rhombohedral AlZnSbTe (R3m), wavelength: 248 / HSE06 with independent particles, at long wavelengths / independent-particle refractive index n(λ → ∞) from the HSE06 band structure: 2.86 / static birefringence Δn (HSE06, IPA): 0.020
cubic MoInBaKO6 (F-43m), wavelength: 248 / HSE06 with independent particles, at long wavelengths / independent-particle refractive index n(λ → ∞) from the HSE06 band structure: 2.14 / static birefringence Δn (HSE06, IPA): 0.000
orthorhombic FeYCaO4 (Cmc2_1), wavelength: 193 / HSE06 with independent particles, at long wavelengths / independent-particle refractive index n(λ → ∞) from the HSE06 band structure: 2.00 / static birefringence Δn (HSE06, IPA): 0.044
BaLa2MnTeS4 (I4/mcm), wavelength: 193 / HSE06 with independent particles, at long wavelengths / independent-particle refractive index n(λ → ∞) from the HSE06 band structure: 2.52 / static birefringence Δn (HSE06, IPA): 0.082
CaTiO3 (R-3c), wavelength: 193 / HSE06 with independent particles, at long wavelengths / independent-particle refractive index n(λ → ∞) from the HSE06 band structure: 2.15 / static birefringence Δn (HSE06, IPA): 0.021; vs observed: CaTiO3 (perovskite, Pnma): refractive index = 2.38 (at 589 nm, single value); CaTiO3 (perovskite, orthorhombic, Pnma): size of the birefringence = 0.002 (single crystal, at 589 nm)
rhombohedral CsCl2F (R3m), wavelength: 193 / HSE06 with independent particles, at long wavelengths / independent-particle refractive index n(λ → ∞) from the HSE06 band structure: 1.74 / static birefringence Δn (HSE06, IPA): 0.563
monoclinic AgYO2 (P2/c), wavelength: 193 / HSE06 with independent particles, at long wavelengths / independent-particle refractive index n(λ → ∞) from the HSE06 band structure: 2.04 / static birefringence Δn (HSE06, IPA): 0.084
monoclinic Ti3SrO7 (P2_1/m), wavelength: 193 / HSE06 with independent particles, at long wavelengths / independent-particle refractive index n(λ → ∞) from the HSE06 band structure: 2.07 / static birefringence Δn (HSE06, IPA): 0.053